beta-GaNi, Li incorporated on the Ni sublattice, sublattice concentration 1/16 by GGA-PBE → length of lattice vector a 2.924 Å, average distance from the dopant site to its 8 nearest neighbors 2.569 Å, volume change per atom 0.551 %
MoHfN₂ [P-6m2, #187], neutral Hf-on-Mo antisite, 36-site supercell, all Δμ = 0 relative to the elemental phases by r²SCAN → E_form -4.46 eV
body-centered cubic molybdenum(001) surface, film 11.0 angstroms in thickness by SevenNet-l3i5 (machine-learned potential) → surface energy 3.58 J m⁻²; vs observed: Mo (Im-3m): mean surface energy = 2.6 J/m²
bct tin(110) surface [I4/mmm, #139], film 10.3 angstroms in thickness by PBE+SOC → workfunction 3.89 eV; vs observed: Sn (γ): work function = 4.38 eV (outgassed surface, photoelectric threshold)
NbSi₂C₃ [P3m1, #156] by PW91 → electronic density of states near the Fermi level (within about 0.4 eV) 0.369 states/eV per atom
Al₂GaIn₂As₅ [Cm, #8] by HSE06@PBE → computed width of the largest electronic gap close to EF 0.878 eV, computed energy gap between occupied and unoccupied states 0.878 eV
NaCl-type sodium hydride(001) surface, film 16.8 angstroms in thickness by GGA-PBEsol → ionization potential 4.14 eV
In2Ga3N5 [R3m], Sn substituting for In (site 1 of 2), 25% Sn by PBE+D3(BJ) (remark: doubtful) → net spin magnetization integrated over the cell 0.101 μB, largest local spin magnetic moment μ_spin 0.032 μB
RuTiO₃ [R3c, #161] by MACE-MPA-0 (machine-learned potential) → atomic volume 10.4 Å³ per atom
cesium superoxide [I4/mmm, #139], S incorporated on the O sublattice, (001)-oriented, in-plane biaxial strain of -2%, 1 of 16 sites doped by DFT-LDA (remark: doubtful: it includes the strain energy of another functional's geometry) → energy of substitution -0.20 eV
Zn2SSe [R3m], Bi substituting for Zn (next to 3 S and 1 Se), 1 in 14 by revTPSS → net spin magnetization integrated over the cell 1.008 μB, largest local spin magnetic moment μ_spin 0.356 μB
ZrHfN₂(110) surface [P4/mmm, #123], film 9.0 angstroms in thickness by GGA-PBEsol → workfunction 2.25 eV
2H-tin disulfide, two-dimensional crystal, 1L by r²SCAN+D3(BJ) → E_vac − E_CBM 5.16 eV; vs observed: SnS2 (P-3m1): electron affinity = 4.16 eV (single crystal, 300 K, slight surface contamination, possible band bending, XPS and IPES)
AlSc₃N₄(010) surface [C2/m, #12], film 7.7 angstroms in thickness by r²SCAN → E_vac − E_CBM 2.63 eV
MoWTiC₂ [R3m, #160], neutral C vacancy (next to 3 Mo and 3 W), 35-site supercell, all Δμ = 0 relative to the elemental phases by r²SCAN → E_form -0.85 eV
FeLaBi₂O₆ [R3, #146] by r²SCAN (remark: doubtful) → orientationally averaged effective hole mass (harmonic average) 1.801 mₑ
Al₂RuCo [P4/mmm, #123] by r²SCAN → heat of formation -0.62 eV per atom
AlInO₃ [R32, #155] by GGA-PBEsol → arithmetic mean of the Voigt and Reuss shear moduli 90.11 GPa, E_VRH 235.2 GPa, C11 355.2 GPa, C12 169.8 GPa, C13 121.2 GPa, C33 293.7 GPa
anti-CdI2-type tantalum hemicarbide by GGA-PBE → electronic density of states near the Fermi level (within about 0.4 eV) 0.261 states/eV per atom
Ga₃In₃P₂As₄ [P2, #3], C incorporated on the P sublattice, sublattice concentration 1/4 by GGA-PBE → energy of substitution 3.02 eV
B3 zinc oxide by HSE → computed width of the largest electronic gap close to EF 2.370 eV, computed energy gap between occupied and unoccupied states 2.370 eV; vs observed: band gap = 3.27 eV (zinc blende)
Ti₄O₅(100) surface [I4/m, #87], film 13.3 angstroms in thickness by GGA-PBE → surface energy 1.23 J m⁻²
PtZrS₂Se₂ [Pm, #6] by HSE06@PBE → computed band-gap energy 0.77 eV
AlGa₂N₂P [P3m1, #156], C incorporated on the N sublattice (site 4 of 4), sublattice concentration 1/12 by SevenNet-0 (machine-learned potential) → energy of substitution 1.27 eV